Calculated properties

trigonal CsZnBiBr$_6$ [#163] by r2SCAN meta-GGA -> mean electron effective mass 1.07 m_e
monoclinic C$_7$H$_5$N [#7] by r2SCAN+D3(BJ) -> mean electron effective mass 2.21 m_e
monoclinic La$_4$SnPbO$_{10}$ [#10], +3% uniaxial deformation along [010] by r2SCAN+rVV10 -> mean electron effective mass 0.44 m_e
tetragonal Ta$_4$Os$_2$NiPdSn$_4$ [#82], +3% (001) biaxial strain by DFT (PBEsol) (remark: doubtful) -> mean electron effective mass 0.75 m_e
Ga6AlInAs7Sb [Cm], -0.5% uniaxial strain along [001] by DFT (PBEsol) (remark: doubtful: the gap is so narrow that the bands may be inverted) -> mean electron effective mass 0.03 m_e
monoclinic SOI$_2$ [#11] by rev-vdW-DF2 -> mean electron effective mass 0.59 m_e
monoclinic CdMnSe$_2$ [#8] by DFT (PBEsol) -> mean electron effective mass 0.15 m_e
C8H18N2Te4 [C2/m], +1.5% biaxial strain in the (100) plane, other dimensions held by rVV10 -> mean electron effective mass 1.22 m_e
orthorhombic LaYAl$_2$O$_6$ [#44], under 9 GPa pressure by LAK -> mean electron effective mass 0.73 m_e
tetragonal Ba$_2$GaNbO$_6$ [#123], -2.4% uniaxial deformation along [100] by r2SCAN meta-GGA (remark: doubtful) -> mean electron effective mass 0.45 m_e
InF3 [R-3c] by mBJ -> mean electron effective mass 0.66 m_e
monoclinic C$_2$H$_6$Cd [#14], under 2 GPa pressure by DFT-LDA -> mean electron effective mass 0.72 m_e
orthorhombic ordered Mg$_{0.25}$Zn$_{0.5}$Hg$_{0.25}$Se [#40] by r2SCAN meta-GGA -> mean electron effective mass 0.11 m_e
tetragonal Li$_3$BiSe$_4$ [#121] by DFT (PBEsol) (remark: doubtful) -> mean electron effective mass 0.64 m_e
monoclinic Al$_4$Te$_3$O$_3$ [#8] by r2SCAN meta-GGA -> mean electron effective mass 0.34 m_e
CaB4O7 [Cmcm], +3.6% biaxial strain in the (001) plane by mBJ (remark: doubtful) -> mean electron effective mass 3.70 m_e
tetragonal Ag$_2$MgSiO$_4$ [#82], under 2 GPa pressure by HSE06 hybrid DFT -> mean electron effective mass 0.40 m_e
monoclinic TlH$_2$N [#11] by vdW-DF2 -> mean electron effective mass 0.34 m_e
rhombohedral Mg$_6$SnSSe$_6$ [#160] by r2SCAN meta-GGA -> mean electron effective mass 0.31 m_e
monoclinic ZrSnPt$_2$S$_8$ [#12] by DFT (PBEsol) -> mean electron effective mass 0.36 m_e
rhombohedral Be$_2$HgZn$_2$Se$_5$ [#160], +0.75% uniaxial deformation along [11-20] by r2SCAN meta-GGA -> mean electron effective mass 0.15 m_e
triclinic PdPtSe$_2$O$_6$ [#2], -1% uniaxial deformation along [001] by rev-vdW-DF2 -> mean electron effective mass 1.47 m_e
trigonal HfP$_2$O$_6$F$_2$ [#164] by r2SCAN meta-GGA -> mean electron effective mass 0.95 m_e
HfSiO4 [Cmmm] by HSE06 hybrid DFT -> mean electron effective mass 0.54 m_e